Simulation summary

An Au substitutional on Ru (Au_Ru) in Sc₂RuAgC (P4/mmm) (1/6 substitution) was studied in GAM (remark: doubtful: it includes the strain energy of another functional's geometry), where its substitution energy equals 0.77 eV.

A neutral Cu-on-Zn antisite defect (Cu_Zn) in Cu₇Zn (Fm3̄m) (32 atoms per supercell) was studied in DFT-PBEsol, where its density of states within about 0.4 eV of the Fermi level equals 0.296 states/eV per atom.

Within hybrid DFT (HSE06), Hf₄InSn(101) surface (P4/mcc) (4.3 Å thick film) is found to have a work function of 4.13 eV.

B substituting for Ga (site 1 of 2) in ZnGa4GeN6 (Cm) (1 in 12) was studied in hybrid DFT (HSE06) (remark: doubtful: it includes the strain energy of another functional's geometry), where its substitution energy equals 0.86 eV.